compound, space group, case, functional, result
fluorite-type CoSi2, Fm-3m, -2% uniaxial strain along [001], PBEsol, "resistivity times mean free path, ρλ (in the basal plane) 8.987 10⁻¹⁶ Ω m²; resistivity times mean free path, ρλ (along c) 9.535 10⁻¹⁶ Ω m²; energy relative to the unstrained cell 2.454 meV/atom; uniaxial stress, positive in tension -3.168 GPa"
Pd2Cd3, P-3m1, -, PBEsol, energy of formation -0.3 eV/atom